Computed values

Task: estimate the DFT-r2SCAN result for DyLiS$_2$ (space group R$\bar{3}$m, no. 166).
Answer: cell volume per atom 20.3 Å³ per atom